Task: estimate the r2SCAN with semicore states result for an O atom (bonded to 3 In and 1 Ga at 2.08 to 2.41 Å) in a-InGaZnO (In:Ga:Zn = 3:1:1) (melt-quench model no. 7, without defects) (remark: such values missed their lab check; a learned potential made the glass).
Answer: C_Q(¹⁷O) 0.91 MHz

Q: What does r2SCAN with half a core hole give for the O atom (of those within 4 Å) whose 1s level changes most at an O vacancy (charge +2) in a-In-Zn-O (cation ratio In:Zn = 2:1) (remark: such values missed their lab check; a learned potential made the glass; some sites aren't minima in HSE06; some sites include a lasting rearrangement of the glass)?
A: The site-to-site scatter of the normalized first moment of the O K-edge absorption spectrum (1σ, 35 sites) is 0.23 eV, the centroid of the O K-edge X-ray absorption spectrum from 528 to 548 eV, broadened by 1 eV, aligned to the experimental peak of ZnO and averaged over the 4 O sites coordinated by 2 In and 1 Zn is 538.31 eV, the centroid of the O K-edge X-ray absorption spectrum from 528 to 548 eV, broadened by 1 eV, aligned to the experimental peak of ZnO and averaged over the 3 O sites coordinated by 2 In and 2 Zn is 538.45 eV, the center of gravity of the O K-edge absorption from 528 to 548 eV (mean of the 4 sites coordinated to 3 In, 1 eV broadening, energy scale calibrated to the measured ZnO peak) is 538.36 eV, the centroid of the O K-edge X-ray absorption spectrum from 528 to 548 eV, broadened by 1 eV, aligned to the experimental peak of ZnO and averaged over the 9 O sites coordinated by 3 In and 1 Zn is 538.25 eV and the center of gravity of the O K-edge absorption from 528 to 548 eV (mean of the 12 sites coordinated to 4 In, 1 eV broadening, energy scale calibrated to the measured ZnO peak) is 538.14 eV.

Task: estimate the ωB97X-D3(BJ) result for the protonolysis reaction SiHCl(OCH₃)₂(g) + CH₃OH(g) → SiH(OCH₃)₃(g) + HCl(g).
Answer: length of the reacting Si–Cl bond in the first reactant 2.06 Å, first-reactant Mayer bond order for the Si–Cl bond that undergoes reaction 1.12, q(Si) (Hirshfeld, reactant 1) 0.46 e, H–O interatomic distance for the bond undergoing reaction in the second reactant 0.96 Å and Mayer bond order of the reacting H-O bond in the second reactant 0.98

Q: What does TASK give for a near-interface Si vacancy in HfO₂/Si(001) (4.6 Å into the Si from interface 2, the lower (001) face of Si against HfO2, at a site bonded to 4 Si) (remark: one site in one model; a nearby site is lower; a lower state of another sort isn't counted; the defect moves or rebonds away from this site; not converged with the cell's size; the same calculation in HSE06 missed its lab check)?
A: The defect effective U parameter centered on charge state 0 is 1.41 eV and the defect effective U parameter centered on charge state -1 is 0.09 eV.